{"compound": "Ba3Sb2", "space_group": "P-3m1, no. 164", "system": "at 300 kelvin", "method": "r²SCAN+rVV10", "lattice thermal conductivity [W/(m K)]": 1.2, "isotopically pure lattice thermal conductivity [W/(m K)]": 1.2, "lattice thermal conductivity in 100 nm grains [W/(m K)]": 0.87, "lattice thermal diffusivity [mm²/s]": 1.3, "isochoric heat capacity [MJ/(m³ K)]": 0.93, "heat capacity weighted anharmonic linewidth percent of frequency": 3.2}
{"compound": "ZnNiP2O7", "space_group": "P-1, no. 2", "system": "at 300 kelvin", "method": "r²SCAN+U", "lattice thermal conductivity (a) [W/(m K)]": 4.8, "lattice thermal conductivity (b) [W/(m K)]": 4.3, "lattice thermal conductivity (c) [W/(m K)]": 3.1}